Calculated properties

Task: estimate the DFT-PBEsol result for ZnO (space group P63mc).
Answer: lowest zone-centre optic mode frequency (negative when imaginary) 30.05 cm⁻¹

Q: What does DFT-PBEsol give for Li2BaSrP2 (space group P-3m1)?
A: The lowest zone-centre optic mode frequency (negative when imaginary) is 74.14 cm⁻¹.

Task: estimate the DFT-r2SCAN result for CaNi (space group P63/mmc) (remark: doubtful).
Answer: lowest zone-centre optic mode frequency (negative when imaginary) 30.55 cm⁻¹

Task: estimate the PET-OMat-S (machine-learned potential) result for MgGdPtGe2 (space group I-4m2).
Answer: lowest zone-centre optic mode frequency (negative when imaginary) 61.49 cm⁻¹